a freestanding (01-12)-oriented α-Ga₂O₃ (corundum structure, R-3c) film 8 cation layers thick (Miller indices referred to a 5.0 × 5.0 × 13.4 Å cell, 1 HF adsorbed per 27 Å² surface cell on each side) was studied in r2SCAN+rVV10 (remark: not checked against measurements; sensitive to the arrangement of H; the k-mesh can miss a band edge), where its electron affinity (EA) based on the bulk conduction band edge, averaged over the top and bottom surfaces equals 5.12 eV.
Within HISS, Si on N's site in β-Si3N4 (space group P63/m) (on the N site with 3 Si neighbours at a mean 1.74 Å, net spin 1 μB at charge 0 and 0 μB at charge -1, in a metastable form at charge 0) (remark: one charge is never the lowest (negative U); such values missed their lab check) is found to have an emission FWHM at 0 K for electron capture in charge state 0 of 0.52 eV and a full width at half maximum of the emission band at 0 K for hole capture at charge -1 of 0.50 eV.
Within binary-encounter-Bethe (BEB) theory on Hartree-Fock orbitals with an ωB97M-V threshold, gaseous BeMe2 (name: dimethylberyllium) (remark: not checked against measurements) is found to have a σ_max (total electron-impact ionization) of 8.08 Å² and an electron energy at the peak of the ionisation cross section of 69 eV.
Within rev-vdW-DF2, cyclo[CCCHCHCH] adsorbed on Si-terminated Mo3Si(110) is found to have a Bader charge on the adsorbate (net) of -1.54 e, a work function change upon adsorption at one adsorbate per 1.35 nm² of -0.33 eV and an ω_max of the adsorbate (harmonic) of 3129 cm-1.
Within transition-state theory on r2SCAN+rVV10, the reaction triazole → C2H2N3* + H* (by N-H scission; triazole = 1,2,4-triazole) on bare W(110) (1.13 nm² cell, gas at 10 Pa) (remark: this method missed its lab check on sticking probabilities; with estimated vibrations) is found to have a log10 of the net rate per site in s⁻¹ at 150 °C, ignoring competing reactions of 0.4, a log10 of the net rate per site in s⁻¹ at 250 °C, ignoring competing reactions of 3.1, a log10 of the net rate per site in s⁻¹ at 350 °C, ignoring competing reactions of 4.3 and a log10 of the net rate per site in s⁻¹ at 450 °C, ignoring competing reactions of 4.4.
the reaction CoCl2* + H* → CoCl* + HCl* on Co/Si-terminated CoSi2(110) was studied in rev-vdW-DF2, where its r(Co···Cl) of the scissile bond in the transition structure equals 3.73 angstrom, its transition-state Cl–H distance for the bond being formed equals 1.30 angstrom, its imaginary frequency of the transition state (magnitude, rigid slab) equals 26 cm-1, its q_Bader(ads) at the TS equals -0.46 e and its zero-point vibrational energy correction to the forward reaction barrier equals -0.04 eV.
Within r²SCAN, interstitial Au (Auᵢ) in 4H-SiC (at the global minimum of its migration energy profile) (remark: a rival form or path lies close; not checked against measurements) is found to have a P_min (q = +1, E_F at VBM), lowest principal value of the elastic dipole tensor P_ij (P > 0 for expansion) of 21.7 eV, a second-largest principal value of the elastic dipole tensor P_ij at q = +1 with the Fermi level at the valence band edge (positive sign for expansion) of 30.4 eV and a P_1 in the +1 charge state for E_F = E_v (elastic dipole principal values ordered P_1 ≥ P_2 ≥ P_3, positive for dilatation of the crystal) of 40.4 eV.
Within CCSD(T)//ωB97X-D3(BJ), the gas-phase dissociative electron attachment e⁻ + MgHEt → MgEt + H⁻ (remark: not checked against measurements) is found to have a thermochemical threshold at 0 K of 2.23 eV.
Al₀.₆₇Sc₀.₃₃N, layered hexagonal, buckling suppressed by constraint, B dopant on 16.7% of cation sites (in-plane lattice fixed to that of wurtzite (0001) at +3% biaxial strain, one Al₂₄Sc₁₆B₈N₄₈ special quasirandom structure) was studied in HSE06 on r2SCAN+rVV10 geometries (remark: not checked against measurements), where its VBM relative to the wurtzite film's VBM (anion-aligned) equals 0.50 eV and its CBM relative to the wurtzite film's CBM (anion-aligned) equals -0.05 eV.
Within optB88-vdW//r2SCAN+rVV10, bis(tert-butylimido)bis(dimethylamido)molybdenum adsorbed on a full inhibitor layer of ethanol (bound by EtOH → C2H5O* + ½ H2; 6.7 per nm²), less one molecule per cell, on bare TiN(100) surface (A = 1.78 nm² per cell) (remark: not checked against measurements) is found to have an adsorption energy of the intact molecule, negative when bound of -0.92 eV.
tetragonal WSi₂ ((100)-oriented single crystal, current in the (100) plane at 90° to [010], completely diffuse boundary scattering at the surfaces) was studied in r2SCAN + a Boltzmann size-effect model (remark: not checked against measurements; its bulk resistivity comes from a calculation that missed its lab check), where its resistivity at 295 K for a film thickness of 5 nm equals 18.9 μΩ-cm, its resistivity at 295 K for a film thickness of 10 nm equals 14.7 μΩ-cm and its resistivity at 295 K for a film thickness of 20 nm equals 12.2 μΩ-cm.
P63mc 4H-SiC with 2.78% P occupancy of the Si sublattice (1.3×10²¹ cm⁻³) (r2SCAN cell dimensions of the dopant-free crystal, periodic neutral dopants, k site 4-fold coordinated by C, local point group 3m, spin-orbit effects excluded) was studied in HSE06 on r2SCAN geometries (remark: not checked against measurements; another form is close in energy, and other methods may prefer it; the Fermi level is uncertain), where its Fermi level relative to the conduction band minimum equals 0.362 eV.
Within PBE0-D3(BJ)/SMD//B3LYP-D4, the aqueous Ga(OH)F(H₂O)-OGa(OH)₂(H₂O) + H₃PO₄ reaction (Ga–O cleavage, Ga₂O₃ cluster model) (explicit solvation by 3 extra H2O, etchant conc. 1 M, alternate mechanism to the lowest found, via initial addition of the new ligand to the metal) (remark: this method missed its lab check; the metal has fewer neighbors than in many solids, so may react far more easily than its film; the metal may hold too few waters; ωB97M-V's barriers on metals are below measured ones; forms with a further bridge, which can be much lower, were left out) is found to have a ΔG‡(25 °C, largest rise from reactants or any earlier minimum) of 43.5 kJ mol⁻¹.
V_O with added F near the a-Al₂O₃/a-InGaZn₄O₇ interface (at a depth of 0.7 Å in amorphous Al₂O₃ from interface 1) was studied in HISS (remark: one site in one model; includes a wider rearrangement of the stack; a lower structure may be missing; not checked against measurements), where its passivation energy with respect to molecular F₂ for E_F at midgap of amorphous InGaZn₄O₇ (exothermic < 0) equals -3.48 eV and its passivation energy relative to HF less 1/2 H₂, E_F at midgap of amorphous InGaZn₄O₇ (negative if exothermic) equals -0.44 eV.
hcp Ru(0001) under a monolayer of hexagonal BN (101 Å² surface supercell) was studied in PBEsol + Boltzmann transport (remark: the same calculation in r2SCAN missed its lab check), where its complement of the specularity parameter, 1 - p (0 for specular scattering) equals 0.037 and its (ρ − ρ_bulk)·d per surface of a thick film equals 0.27 μΩ cm nm.
the aqueous cleavage of the In-As bond of InCl2(H2O)-AsH2 (a cluster model of InAs) by HF (3 further explicit waters, etchant at 1 mol/L, a path on which the metal first binds the new group) was studied in ωB97M-V/SMD//B3LYP-D4 (remark: this method missed its lab check; includes the metal's uptake of water; the metal may hold too few waters), where its ΔE_elec of the reactant complex vs. separated reactants equals -44.4 kJ mol⁻¹, its electronic energy of the first transition structure (In–F formation accompanied by H transfer) measured from the reactants at infinite separation equals -25.8 kJ mol⁻¹, its E_el(INT1, bond intact, new non-water group on the metal) − E_el(separated reactants) equals -45.2 kJ mol⁻¹, its electronic energy of TS2 (H transfer) relative to the separated reactants equals 19.6 kJ mol⁻¹, its ΔE_el of INT2 vs. separated reactants (scissile bond intact, new non-aqua ligand on the metal) equals -44.6 kJ mol⁻¹ and its E_el(product complex) − E_el(separated reactants) equals -34.1 kJ mol⁻¹.
An H atom (neighbours Ga at 1.65 Å (which has 3 O), In at 2.07 Å (5 O); nearest O at 2.77 and 2.79 Å) at an O vacancy holding one H (charge +1; as H on metal; the missing O was bonded to 3 In and 1 Ga; nearest metals Ga at 1.9 Å, In at 2.2 Å, In at 2.4 Å, In at 2.6 Å and Zn at 3.3 Å) in reduced-density amorphous InGaZnO₄ (ρ = 5.53 g cm⁻³) was studied in HSE06 on r2SCAN geometries (remark: such values missed their lab check, which had only other elements; a learned potential made the glass; includes a lasting rearrangement of the glass), where its ²H quadrupolar coupling constant (C_Q) equals 0.065 MHz and its asymmetry parameter of the nuclear quadrupole interaction equals 0.28.
Within non-spin-polarized r2SCAN+rVV10//rev-vdW-DF2 in VASP, P2_ad → 2 P_ad on Ir(211) (remark: the same calculation in rev-vdW-DF2 missed its lab check; these minima needn't be the lowest) is found to have a ΔE‡_fwd relative to the local minimum adjoining the TS on the reactant side of 0.062 eV and a transition-state energy relative to the local minimum just after it on the reaction path of 0.635 eV.
fluorine incorporated in place of oxygen in an amorphous In-Zn-O network (In-to-Zn ratio of 5 to 1) (charge +1, as a fluoride ion, with F bonded to Zn at 2.21 Å, In at 2.36 Å, In at 2.43 Å, In at 2.62 Å) was studied in r²SCAN (remark: a learned potential made the glass), where its highest harmonic LVM wavenumber of the defect in a rigid host equals 287 cm-1 and its Bader charge on that F atom equals -0.82 e.
Within a collision-limit estimate on CCSD(T)//PBE0-D3(BJ) with Lindemann falloff, the gas-phase reaction TaBr4 → TaBr3 + Br (remark: not checked against measurements; a ground state's spin is unsure) is found to have a log₁₀ k_ub (s⁻¹), upper bound at T = 300 °C and p(N₂) = 100 Pa of -16.8.
iPrOH adsorbed on bare Cu(111) (1.14 intact molecules per nm²) was studied in r2SCAN+rVV10, where its Bader charge on the adsorbate (net, positive for electron loss) equals 0.00 e and its work function change upon adsorption equals -0.97 eV.
transfer of the cyclo-C(CH₂CH₂)CHCHCHCH ligand from the Mo adatom of Mo(cyclo-C(CH₂CH₂)CHCHCHCH)* to the Mo(110) surface was studied in rev-vdW-DF2 (remark: the barrier may be far too high, as the path may not begin at the reactant's lowest pose; DFT didn't follow the whole path), where its r(Mo···C) of the scissile bond in the transition structure equals 2.34 angstrom, its imaginary frequency of the transition state (magnitude, rigid slab) equals 23 cm-1, its q_Bader(ads) at the TS equals -0.76 e and its zero-point vibrational energy correction to the forward reaction barrier equals 0.07 eV.
substitutional hydrogen on an oxygen site, H_O, in amorphous indium gallium zinc oxide (In:Ga:Zn = 3:1:2) (mean across sites) was studied in DD-PBE0 (remark: a learned potential made the glass; not checked against measurements; in r2SCAN it would probably ionise first at some sites), where its easiest single-hop barrier for conversion of metal-bound hydrogen to hydroxyl, charge state +1 equals 1.29 eV and its min. hopping barrier (single hop), H moving among metals, charge state +1 equals 1.56 eV.
Within rev-vdW-DF2, AlCpCl2 adsorbed on Al/Ni-terminated NiAl(110) is found to have a change in zero-point vibrational energy (ZPVE) upon adsorption of -0.02 eV, a Bader charge on the adsorbate (net) of -0.25 e, a work function change upon adsorption at one adsorbate per 0.94 nm² of -0.17 eV and an ω_max of the adsorbate (harmonic) of 3134 cm-1.